Calculated properties

Formula; Space group; System; Method; Remark; Result; measured
LiAg2SbS4; I-4; -; GGA-PBEsol; -; θD from elastic constants 209.2 K; -
Ag3Ni; Pm-3m; -; MACE-MPA-0 (machine-learned potential); -; lowest zone-centre optic mode frequency (negative when imaginary) 101.4 cm-1; -
ZrS3; P21/m; -1% uniaxial strain along [100]; HSE06+D3; -; lowest zone-centre optic mode frequency (negative when imaginary) 76.81 cm-1; -
BaO6SnW; P312; -; DD-RSH-CAM; -; calculated smallest valence-to-conduction band gap at the same k-point 5.507 eV; -
Al3AsNP; P3m1; (11-20) plane strained biaxially by -0.5%; PET-OMAD-S (machine-learned potential); -; "strain energy 0.424 meV atom⁻¹; mean biaxial stress (tension positive) -0.792 GPa"; -
AgCu4Li5; Cmmm; -; r²SCAN; -; "D_calc 4.799 g/cm3; mean nearest-neighbour distance 2.577 Å; lattice constant a 3.737 Å; lattice constant b 19.66 Å; cell length c 3.737 Å; average distance between Ag and its 12 nearest neighbours 2.822 Å"; -
SiGeS2Se2; Imma; -; SCAN; doubtful: it includes the strain energy of another functional's geometry; ΔH_mix relative to SiSSe (Cmmm) and GeSSe (Cmmm) -0.014 meV atom⁻¹; -
magnesium carbodiimide (MgCN2); P63/mmc; -1.2% strain applied along the [1-100] axis; HSE; -; "calculated smallest valence-to-conduction band gap at the same k-point 5.371 eV; strain energy 0.748 meV atom⁻¹; stress along the uniaxial loading direction (positive for tension) -1.658 GPa"; -
CuGaHf; P-6m2; -; LDA; -; V/N 15.3 Å³ per atom; -
TiFe5; Cmmm; -; PBEsol+DMFT; -; "max. long-lived d moment (PM state) 1.938 μ_B; largest instantaneous d-shell moment m_inst 2.418 μ_B"; -
Ge5PbSi2; Pmm2; -; SCAN; doubtful: it includes the strain energy of another functional's geometry; E_f 0.13 eV/atom; -
Co2Al2Si; P-3m1; -; HISS; -; V/N 12.3 Å³ per atom; -
Fe3Ni2Pt; Cmmm; -; MACE-MPA-0 (machine-learned potential); -; lowest zone-centre optic mode frequency (negative when imaginary) 120.7 cm-1; -
BiInSb2Se6; R3m; -; r2SCAN+D4; -; calculated bandgap 0.49 eV; -
dibarium silicate (Ba2SiO4); Fddd; -; SCAN+rVV10; -; E_f -3.28 eV/atom; Ba2SiO4 (Pnma): formation enthalpy = -2287.8 kJ/mol (298 K)
Fe2Ti3Zn; P4/mmm; -; r²SCAN; -; "lattice constant a 2.963 Å; cell length c 9.227 Å; D_calc 6.573 g/cm3; mean nearest-neighbour distance 2.572 Å; shortest Ti–neighbor distance in the first coordination shell 2.543 Å; first-shell Ti bond distance (max.) 2.963 Å"; -
Ga2ScAsS3; Cm; -; HSE; -; calculated smallest valence-to-conduction band gap at the same k-point 1.804 eV; -
N2Nb2RuTi; Imm2; -; r²SCAN; -; "D(E) averaged from about 0.2 eV below to about 0.2 eV above EF 0.460 states/eV per atom; ħω_p (directional average) 2.778 eV; direction-averaged ρλ 19.07 10⁻¹⁶ Ω m²"; -
ordered Mg0.75Zn0.25Se; R-3m; -; HSE; -; calculated bandgap 1.77 eV; -
RhHf; Pm-3m; -; HSE12s; without LO-TO splitting; top zone-centre optical mode 136 cm-1; -
GeSiSn; P-3m1; [11-20], [1-100] shear strain component = +5.4%; GGA-PBEsol; -; "D(E) averaged from about 0.2 eV below to about 0.2 eV above EF 0.081 states/eV per atom; strain energy 8.679 meV atom⁻¹; shear stress component 1.976 GPa"; -
Cu8O3Se; F-43m; -; GGA-PBEsol; -; calculated bandgap 0.72 eV; -
SrMgZn; P4/nmm; -; GGA-PBEsol; -; "D(E) averaged from about 0.2 eV below to about 0.2 eV above EF 0.683 states/eV per atom; VRH shear modulus G 16.00 GPa; E_Hill 40.91 GPa; C11 46.55 GPa; C12 22.76 GPa; C13 24.45 GPa"; -
AgAuCo4Hf2; I4/mmm; -; r²SCAN; -; V/N 14.1 Å³ per atom; -